We ran PBEsol ΔSCF on r2SCAN+rVV10 geometries on a C atom (in C4H11O3Si; bonded to 3 H and C; one of 2 alike) of the adsorbed product of the step O-Si(OEt)3* + H2O → O-Si(OH)(OEt)2* + EtOH (earlier: Si(OEt)4 binds at O-H and loses OEt as EtOH) on non-crystalline SiO2 carrying 4.1 OH per nm² of surface (surface coverage 0.69 nm⁻²) (remark: its lab check passed, but had no case like this; one small patch, and a learned potential made the glass; the surface is metastable, as it has a lower form; the product may have lower forms) and found that its C 1s core-level binding energy (CLBE, from the surface's pre-adsorption vacuum level, aligned to one measured peak) is 290.47 eV. When a C atom (in C3H9Si; bonded to 3 H and Si; one of 3 alike) of the adsorbed product of the step SiMe3Cl → SiMe3* + Cl* on bare TiN(100) (coverage 0.86 per nm²) is calculated with r2SCAN ΔSCF on r2SCAN+rVV10 geometries (remark: its lab check passed, but had no case like this; the product may have lower forms), the C 1s core-level binding energy (CLBE, Fermi-level reference, aligned to one measured peak) is 285.22 eV. When a C atom (in C6H6N; bonded to H and 2 C, and to Mo of the surface; C-C 1.43 to 1.46 Å, C-surface Mo 2.25 Å; one of 2 alike) of the adsorbed product of the step aniline → NHPh* + H* (aniline dissociates at a bond to H) on pristine Mo(110) (surface coverage 0.89 nm⁻²) is calculated with r2SCAN ΔSCF on r2SCAN+rVV10 geometries (remark: its lab check passed, but had no case like this; the product may have lower forms), the C 1s core-level binding energy (CLBE, Fermi-level reference, aligned to one measured peak) is 283.94 eV. When a C atom (in C4H10AlO; bonded to H, O and 2 C) of reacted AlMe2(OiPr) (split into C4H10AlClO (with Cl from the slab, with no bond to the surface) and CH3 (on Si)) on 2×1-reconstructed Si(100) slab with both atoms of every dimer singly Cl-terminated (surface coverage 0.85 nm⁻²) is calculated with HSE06 ΔSCF on r2SCAN+rVV10 geometries (remark: its lab check passed, but had no case like this; other products may be lower), the C 1s core-level binding energy (CLBE, from the surface's pre-adsorption vacuum level, aligned to one measured peak) is 291.21 eV. When a C atom (bonded to 2 H, C and Ga, and to Ru of the surface; one of 3 alike) of intact adsorbed GaEt3 on bare Ru(0001) (coverage 0.99 per nm²) is calculated with PBEsol ΔSCF on r2SCAN+rVV10 geometries (remark: its lab check passed, but had no case like this; at best metastable, as a reacted form is lower), the C 1s core-level binding energy (CLBE, Fermi-level reference, aligned to one measured peak) is 283.61 eV. We ran RPBE ΔSCF on r2SCAN+rVV10 geometries on a C atom (in C2H5S; bonded to 3 H and C) of reacted EtSH (split into C2H5S (on Co) and H (on Co)) on pristine Co(0001) (surface coverage 1.19 nm⁻²) (remark: its lab check passed, but had no case like this; other products may be lower; the hole is probably overscreened in this small cell) and found that its C 1s core-level binding energy (CLBE, Fermi-level reference, aligned to one measured peak) is 284.86 eV. When a C atom (bonded to H and 2 O, and to O of the surface) of intact adsorbed HCOOH on clean monoclinic HfO2(-111) slab (surface coverage 0.76 nm⁻²) is calculated with r2SCAN ΔSCF on r2SCAN+rVV10 geometries (remark: its lab check passed, but had no case like this; at best metastable, as a reacted form is lower), the C 1s core-level binding energy (CLBE, from the surface's pre-adsorption vacuum level, aligned to one measured peak) is 294.35 eV. We ran r2SCAN ΔSCF on r2SCAN+rVV10 geometries on a C atom (bonded to 2 H, C and S) of intact adsorbed EtSH on Al2O3 (amorphous, 7.2 surface F per nm²) (surface coverage 0.90 nm⁻²) (remark: its lab check passed, but had no case like this; one small patch, and a learned potential made the glass; the surface is metastable, as it has a lower form; a bond of the surface opens) and found that its C 1s core-level binding energy (CLBE, from the surface's pre-adsorption vacuum level, aligned to one measured peak) is 292.22 eV. When a C atom (bonded to 2 H and 2 C) of intact adsorbed EtCOOH on bare C54-TiSi2(001) (coverage 0.64 per nm²) is calculated with r2SCAN ΔSCF on r2SCAN+rVV10 geometries (remark: its lab check passed, but had no case like this; the thin slab distorts; the surface is metastable, as it has a lower form; a bond of the surface opens), the C 1s core-level binding energy (CLBE, Fermi-level reference, aligned to one measured peak) is 285.70 eV. We ran PBEsol ΔSCF on r2SCAN+rVV10 geometries on a C atom (in CH3Zn; bonded to 3 H and Zn, and to Ni of the surface) of reacted ZnMe2 (split into CH3Zn (on Ni and Si) and CH3 (on Si)) on pristine NiSi(010) in the Pnma setting with b as the smallest lattice parameter (surface coverage 0.89 nm⁻²) (remark: its lab check passed, but had no case like this; the thin slab distorts; the surface is metastable, as it has a lower form; other products may be lower) and found that its C 1s core-level binding energy (CLBE, Fermi-level reference, aligned to one measured peak) is 283.42 eV. We ran HSE06 ΔSCF on the mean line of the regular C atoms inside the 4H-SiC in a stack of SiO2 on a 4H-SiC(11-20) substrate (remark: one small model of the interface) and found that its C 1s binding energy relative to the 4H-SiC valence band maximum, calibrated to one measured line is 281.50 eV. We ran HSE06 ΔSCF on r2SCAN+rVV10 geometries on a C atom (bonded to H, N and C; one of 2 alike) of intact adsorbed pyridine on bare Ge(100) p(2×2) surface with tilted dimers (surface coverage 0.78 nm⁻²) (remark: less sure, as electrons probably drifted into a level that the hole pulls down) and found that its C 1s core-level binding energy (CLBE, from the surface's pre-adsorption vacuum level, aligned to one measured peak) is 290.80 eV. We ran PBEsol ΔSCF on r2SCAN+rVV10 geometries on a C atom (bonded to N and 2 C; 3.8 Å above the adsorbate-free surface's top heavy atom) of intact adsorbed benzotriazole on pristine NiAl(110) (surface coverage 1.08 nm⁻²) (remark: its lab check passed, but had no case like this) and found that its C 1s core-level binding energy (CLBE, Fermi-level reference, aligned to one measured peak) is 286.41 eV. We ran RPBE ΔSCF on r2SCAN+rVV10 geometries on a C atom (bonded to 3 H and I) of intact adsorbed CH3I on bare Cu(111) (coverage 1.14 per nm²) (remark: its lab check passed, but had no case like this) and found that its C 1s core-level binding energy (CLBE, Fermi-level reference, aligned to one measured peak) is 284.25 eV. When a C atom (in C9H24HfN3; bonded to 3 H and N; one of 3 alike) of the adsorbed product of the step Hf(NEtMe)4 → Hf(NEtMe)3* + NEtMe* on clean monoclinic ZrO2(-111) slab (surface coverage 0.75 nm⁻²) is calculated with PBEsol ΔSCF on r2SCAN+rVV10 geometries (remark: its lab check passed, but had no case like this; the product may have lower forms), the C 1s core-level binding energy (CLBE, from the surface's pre-adsorption vacuum level, aligned to one measured peak) is 290.54 eV. When a C atom (in C5HF6O2; bonded to H and 2 C) of reacted hexafluoroacetylacetone (enol) (split into C5HF6O2 (on In and Zn) and H (on O)) on bare a-InGaZnO4 (surface coverage 0.86 nm⁻²) is calculated with r2SCAN ΔSCF on r2SCAN+rVV10 geometries (remark: its lab check passed, but had no case like this; one small patch, and a learned potential made the glass; other products may be lower), the C 1s core-level binding energy (CLBE, from the surface's pre-adsorption vacuum level, aligned to one measured peak) is 290.98 eV. When a C atom (bonded to 3 H and C; one of 6 alike) of gaseous tris(acetylacetonato)gallium (Ga(acac)3) (isolated molecule) is calculated with PBEsol ΔSCF on r2SCAN+rVV10 geometries (remark: its lab check passed, but lacked some of these elements), the C 1s ionization potential (IP, relative to vacuum, aligned to one experimental line) is 290.43 eV and the shift in C 1s core ionisation energy relative to carbon attached to 4 H in CH4 gas is -0.41 eV. We ran PBEsol ΔSCF on r2SCAN+rVV10 geometries on a C atom (bonded to 4 C) of gaseous pivalic acid (tBuCOOH) (gas phase, single molecule) and found that its C 1s ionization potential (IP, relative to vacuum, aligned to one experimental line) is 291.41 eV and its shift in C 1s core ionisation energy relative to carbon attached to 4 H in CH4 gas is 0.57 eV. We ran r2SCAN ΔSCF on r2SCAN+rVV10 geometries on a C atom (in CH3; bonded to 3 H, and to Ir of the surface; one of 2 alike) of reacted GaMe3 (split into CH3Ga (on Ir) and 2 × CH3 (on Ir)) on (2×2) phase of fcc-site O on Ir(111) at 1/4 ML coverage (surface coverage 0.98 nm⁻²) (remark: its lab check passed, but had no case like this; other products may be lower) and found that its C 1s core-level binding energy (CLBE, Fermi-level reference, aligned to one measured peak) is 282.62 eV. When a C atom (bonded to H and 2 C, and to 2 W of the surface; C-C 1.49 to 1.50 Å, C-surface W 2.23 to 2.48 Å; one of 2 alike) of intact adsorbed RuCp2 on bare W(110) (coverage 0.88 per nm²) is calculated with r2SCAN ΔSCF on r2SCAN+rVV10 geometries (remark: its lab check passed, but had no case like this; partly dissociated, with a bond stretched by over 18%), the C 1s core-level binding energy (CLBE, Fermi-level reference, aligned to one measured peak) is 284.26 eV. When a C atom (bonded to O, and to Al of the surface) of intact adsorbed CO on pristine Al(111) (surface coverage 0.91 nm⁻²) is calculated with RPBE ΔSCF on r2SCAN+rVV10 geometries (remark: its lab check passed, but had no case like this), the C 1s core-level binding energy (CLBE, Fermi-level reference, aligned to one measured peak) is 285.62 eV.